Simulation summary

| Crystal | Space group | Case | Functional | Remark | Formation energy [eV per atom] |
|---|---|---|---|---|---|
| MnFe3P4 | Pmm2, No. 25 | - | r2SCAN | - | 0.08 |
| TaNb3Fe8 | R3m | spins ferromagnetic | PBEsol | - | -0.21 |
| Al5P2As3 | Imm2, No. 44 | - | SCAN | doubtful: it includes the strain energy of another functional's geometry | -0.66 |
| Hf2MnCo3 | P63/mmc | - | HSE06 | not the ground state; doubtful: it includes the strain energy of another functional's geometry | -0.14 |